PBEsol gives Mg$_{4}$Zn$_{3}$O$_{7}$ (No. 166) (ordering with R$\bar{3}$m symmetry, 43% of pairs unlike) an energy relative to the R-3m order with 14% unlike pairs of -2.728 meV/atom.